formula; symmetry; system; method; remark; result
Y2TaSbO8; P2; -; DFT-PBE; -; volume per atom 12.7 Å³/atom
MgZnIn4S8; F-43m; -; SevenNet-0 (machine-learned potential); -; "polycrystalline shear modulus in the Voigt-Reuss-Hill approximation 19.09 GPa; isotropic Young's modulus in the Voigt–Reuss–Hill (VRH) scheme 51.97 GPa; ω_max(Γ) of the simulation cell 314.2 cm^-1; mixing energy relative to MgIn2S4 and ZnIn2S4 in the Fd-3m structure 0.327 meV per atom; Hill-averaged Poisson ratio 0.361; speed of sound (longitudinal, polycrystalline) 4.556 km/s"
SrAl2B2O7; R32; neutral O vacancy (2-fold site), 36-atom cell, from the pure elements; MACE-MPA-0 (machine-learned potential); -; energy of formation 6.06 eV
Ti2WMoS8; P3m1; arsenic replacing sulfur (As_S) (site 5 of 8), 1 out of 24; GFN1-xTB (tight binding); doubtful: it relaxed to a cell whose proportions differ from the given one's by over 8%; D(E) averaged from about 0.4 eV below to about 0.4 eV above EF 0.514 states/eV per atom
(11-20) HgMg3S3Se surface; P3m1; 10.3 Å thick; DFT-PBE; -; calculated E_gap 1.83 eV
Pb2SSe; C2/m; -; DFT (LDA); -; minimum nearest-neighbour distance 2.931 Å
Hf5Si3; P63/mcm; neutral hydrogen interstitial (H_i), simulation box of 32 atoms; DFT-PBE; -; greatest distance moved by any host atom 0.023 Å
ZnSn3O4; I4mm; -; PET-OMat-S+D3(BJ) (machine-learned potential); -; volume per atom 17.1 Å³/atom
PbGeO4; -; (010)-cut slab, film thickness ca. 10 Å, Miller indices {110} in the underlying tetragonal lattice, Se substitution at the outermost O positions; DFT-PBE; -; "average distance from each atom to its closest neighbor 2.042 Å; vertical height h between the lowest and highest atoms 11.48 Å; nearest-neighbour separation between a substitutional atom and the host film 2.605 Å"
(100) GaAl4As5 surface; Imm2; 4.0 Å thick; DFT-r2SCAN; -; calculated Eg (direct) 2.191 eV
SrZrO2; R3m; -; HSE06@PBE; -; calculated E_gap 0.94 eV
Ga3Al3PSb5; P3m1; neutral Al vacancy (site 1 of 3), 36-atom cell, from the pure elements; PET-OMat-S (machine-learned potential); -; energy of formation 2.80 eV
TiGeSi; C2/c; -; DFT-PBE; -; ΔHf -0.47 eV/atom
skutterudite cobalt triarsenide; -; neutral cobalt self-interstitial (Co_i), Co-rich case, periodic cell with 32 atoms; DFT-r2SCAN; doubtful: it includes the strain energy of another functional's geometry; energy of formation 1.41 eV
MgCuSn; F-43m; neutral magnesium-site vacancy (V_Mg), simulation box of 24 atoms; DFT-PBEsol; -; D(E) averaged from about 0.4 eV below to about 0.4 eV above EF 0.385 states/eV per atom
(010) gamma-aluminium hydride surface; -; 7.4 Å thick; DFT-r2SCAN; doubtful: it includes the strain energy of another functional's geometry; surface energy per unit area 0.35 J/m2